In experiments on LiCl (Fm-3m), the band gap is 9.4 eV (rock salt, mostly low-temperature values). Within DFT-LDA, rock-salt LiCl in Fm-3m is found to have a theoretical energy gap of 6.48 eV.